Formula  Symmetry  Theory  Result
In4Rh2Zr5  Pbam  Meep, on r2SCAN  wire-grid extinction ratio at 365 nm 30.1 dB; wire-grid transmittance at 365 nm 66 %
MgPb2O5  Cmcm  G0W0 from r2SCAN  electrons' onset of fast impact ionisation by G0W0 7.01 eV; calculated band gap by G0W0, as the ionisation rates use it 1.56 eV; holes' onset of fast impact ionisation by G0W0 3.3 eV; lifetime of electrons 15 eV above the conduction bottom by G0W0 1.84 fs
Pd2LaTe2  Pnma  r2SCAN meta-GGA  net magnetic moment 0.00 μB/atom
Zn2Ag4Zr3  Cccm  r2SCAN meta-GGA  net magnetic moment 0.00 μB/atom
AlNi3LiO5  C2/m  Boltzmann equation in r2SCAN+U  share of the lattice thermal conductivity that is tunnelling between modes at 300 K by the Boltzmann equation in r2SCAN+U 7.07 %; mean width of the phonons, as a share of their frequency, in r2SCAN+U at 300 K 1.9 %
ZrGe (100) surface  P213  r2SCAN meta-GGA  work function 4.37 eV
monoclinic Pt3Si (110) surface  -  r2SCAN meta-GGA  work function 5.42 eV
PtTe2  P-3m1  r2SCAN+D4  shear modulus 34 GPa; Young's modulus 84 GPa
Ni5Mn3  Cmmm  r2SCAN meta-GGA  width of the hyperbolic range of photon energy 0.00 eV; chroma C* 2; lightness L* 85; redness a* 0.00; yellowness b* 2; least plasma energy over polarisations 3.46 eV
Al3Fe8  R-3m  r2SCAN meta-GGA  largest atomic moment 2.66 μB; magnetisation 1.70 T; size of the spin polarisation at Fermi level 52 %; lead of parallel spins over the best other order 40 meV per magnetic atom
AlCsO2  Fd-3m  r2SCAN0  calculated band gap 7.57 eV
HgSbAs  R3m  r2SCAN+rVV10  density 7.66 g/cm³; energy above competing phases 75 meV/atom; cohesive energy 2.13 eV/atom; states at Fermi level 0.18 per eV per atom